DFT results

crystal; symmetry; case; theory; result
Sc2TiN3; I4/mmm; -; r²SCAN+D3(BJ); density of states within about 0.4 eV of the Fermi energy 0.230 states/eV per atom
WSTe; F-43m; -; GGA-PBEsol; density of states within about 0.4 eV of the Fermi energy 0.631 states/eV per atom
tetragonal CaCoNiSi2; No. 82; -; DFT-LDA; "density of states within about 0.4 eV of the Fermi energy 0.629 states/eV per atom; largest local magnetic moment (spin contribution) 0.001 Bohr magnetons"
monoclinic Ti2W2CoPt3Si8; No. 12; under 8 GPa; GGA-PBEsol; density of states within about 0.4 eV of the Fermi energy 0.440 states/eV per atom
pyrochlore PbSnO3; -; -; HISS; density of states within about 0.4 eV of the Fermi energy 0.314 states/eV per atom
rhombohedral Fe6C3N2; No. 166; under 2 GPa; r²SCAN+rVV10; density of states within about 0.4 eV of the Fermi energy 0.768 states/eV per atom
rhombohedral Hf2ZrCo9; No. 166; -; r2SCAN meta-GGA; density of states within about 0.4 eV of the Fermi energy 1.419 states/eV per atom
orthorhombic CaCu2O3; No. 59; -; DFT-LDA; density of states within about 0.4 eV of the Fermi energy 0.280 states/eV per atom